When aqueous Si-N acid hydrolysis of Si(NH₂)₂(OH)-NH₂ (SiN cluster model) with H₃O⁺ (1 M etchant, 3 more waters treated explicitly, associative channel) is calculated with LC-ωPBE-D3(BJ)/SMD//B3LYP-D4 (remark: this method missed its lab check; in ωB97M-V/SMD it lies below a neighboring minimum, so is no barrier from that side), the Gibbs energy of the second transition state relative to the separated reactants (H transfer, 25 °C) is -12.3 kJ/mol and the Gibbs energy of the third transition state relative to the separated reactants (2 H transfers, 25 °C) is -9.7 kJ/mol.

We ran ωB97M-V/SMD//B3LYP-D4 on the aqueous cleavage of the Si-H bond of SiH(SiH3)2-H (a cluster model of silicon) by OH⁻ (2 further explicit waters, etchant at 1 mol/L, associative path) (remark: this method missed its lab check; no saddle was found, so a constrained structure stands in for it) and found that its Gibbs energy of the second transition state relative to the separated reactants (Si-H breaks, 25 °C) is 52.6 kJ/mol.

When the aqueous cleavage of the Ge-Si bond of Ge(OH)2-Si on an edge of a ten-atom cage cut from silicon and capped with H, as on a (100) face, with Si elsewhere (a cluster model of SiGe) by HF (1 M etchant, 3 more waters treated explicitly, associative channel) is calculated with PBE0-D3(BJ)/SMD//B3LYP-D4 (remark: this method missed its lab check; no saddle was found, so a constrained structure stands in for it), the Gibbs energy of the second transition state relative to the separated reactants (Ge-Si breaks, 25 °C) is 128.7 kJ/mol.

When the Ti-O bond-breaking step in the wet etch of Ti(OH)₃-OSi(OH)₃ (cluster model of Ti silicate) by aqueous HF with H₃O⁺ (with 3 extra waters treated explicitly, 1 mol L⁻¹ preassembled etchant, metal first coordinates the incoming group) is calculated with ωB97M-V/C-PCM//B3LYP-D4 (remark: this method missed its lab check; a structure keeps a stray imaginary mode; includes the metal's uptake of water; the metal may hold too few waters; forms with a further bridge, which can be much lower, were left out), the Gibbs energy of the second transition state relative to the separated reactants (H transfer, 25 °C) is -48.6 kJ/mol.

When the aqueous cleavage of the Y-O bond of YCl2(H2O)-OY(OH)2(H2O) (a cluster model of Y2O3) by HF2⁻ (3 further explicit waters, etchant at 1 mol/L, a path on which the metal first binds the new group) is calculated with PBE0-D3(BJ)/SMD//B3LYP-D4 (remark: this method missed its lab check; includes the metal's uptake of water; the metal may hold too few waters; forms with a further bridge, which can be much lower, were left out), the Gibbs energy of the second transition state relative to the separated reactants (Y-F forms, 25 °C) is -94.2 kJ/mol.

When aqueous-phase scission of the silicon–germanium bond in Si(GeH₃)(SiH₃)(OH)-GeH₃ (a molecular model for SiGe) by the F⁻ ion (1 M etchant, 3 more waters treated explicitly, associative channel) is calculated with LC-ωPBE-D3(BJ)/SMD//B3LYP-D4 (remark: this method missed its lab check; no saddle was found, so a constrained structure stands in for it), the Gibbs energy of the second transition state relative to the separated reactants (Si-Ge breaks, 25 °C) is 70.3 kJ/mol.

When the aqueous cleavage of the B-O bond of B(OH)2-OSi(OH)3 (a cluster model of borosilicate glass) by water (4 further explicit waters, in pure water, associative path) is calculated with r²SCAN-D4/SMD//B3LYP-D4 (remark: this method missed its lab check; in ωB97M-V/SMD it lies below a neighboring minimum, so is no barrier from that side), the Gibbs energy of the second transition state relative to the separated reactants (H transfer, 25 °C) is 24.9 kJ/mol.

We ran PBE0-D3(BJ)/SMD//B3LYP-D4 on the aqueous cleavage of the Si-O bond of SiF3-OSiH3 (a cluster model of SiO2) by HF (no further explicit waters, etchant at 1 mol/L, associative path) (remark: this method missed its lab check; no saddle was found, so a constrained structure stands in for it; in ωB97M-V/SMD it lies below a neighboring minimum, so is no barrier from that side) and found that its Gibbs energy of the second transition state relative to the separated reactants (Si-O breaks, 25 °C) is 19.4 kJ/mol.